Computed values

When the (0001) surface of α-quartz BeF2 [P3121] (10.6 Å film) is calculated with revTPSS, the ionization energy is 9.73 eV. When the (110) facet of cubic InN (12.5 Å film) is calculated with PBE+rVV10L, the ionization energy is 5.17 eV. When the (10-11) facet of rhombohedral AlGaO3 [R-3] (8.1 Å film) is calculated with PBE, the ionization energy is 7.22 eV. When the (110) facet of metacinnabar (HgS) (4.2 Å film) is calculated with HSE06, the ionization energy is 6.09 eV. Experimentally, HgS (phase not stated) has an ionisation energy of 5.9 eV (photoelectric threshold). When a freestanding sheet of beta-InSe (1 layer) is calculated with LDA, the ionization energy is 6.21 eV. We ran LDA on a freestanding sheet of rhombohedral GeSb2Se4 [R3m] (1 layer) (remark: doubtful) and found that its ionization energy is 5.13 eV. We ran PBE+D3(BJ) on a freestanding sheet of CdI2-type HfS2 (5 layers) and found that its ionization energy is 6.24 eV. When the (100) surface of GeSiN2O [P21] (19.2 Å film) is calculated with LDA, the ionization energy is 7.19 eV. We ran PBEsol on the (0001) facet of phenacite-type Ge3N4 (6.2 Å film) and found that its ionization energy is 6.26 eV. When the (001) facet of Ruddlesden-Popper O4Sr2Ti [I4/mmm] (18.8 Å film) is calculated with WC, the ionization energy is 3.55 eV. We ran MS2 on a freestanding sheet of Te2W (under -0.75% of biaxial strain in its plane) and found that its ionization energy is 4.80 eV. When the (100) surface of Si3GeSn2 [Imm2] (4.2 Å film, hydrogen-capped) is calculated with PBE, the ionization energy is 4.84 eV.